{"compound": "gas-phase dissociative electron attachment e⁻ + RuMeCl2 → RuCl2⁻ + CH3", "method": "PBE0-D3(BJ)//ωB97X-D3(BJ)", "remark": "not checked against measurements", "thermodynamic threshold (T = 0 K) [eV]": -0.57}